{"formula": "KY2MnO5", "sg": "Immm", "xc": "r2SCAN+U", "largest atomic moment [μB]": 3.19, "magnetisation [T]": 0.00, "lead of parallel spins over the best other order [meV per magnetic atom]": -67}
{"formula": "LiRhBi", "sg": "Pnma", "xc": "r2SCAN+rVV10", "volume [Å³ per atom]": 19.4}
{"formula": "SrAu2O2", "sg": "I41/amd", "case": "N on O's site", "xc": "the study of a defect (r2SCAN, against HSE06's band edges)", "defect's formation energy in mid-gap, under the growth that favours it [eV]": 3.13}
{"formula": "InSnF7", "sg": "P21", "xc": "r2SCAN+rVV10", "mean electron effective mass [electron masses]": 0.45}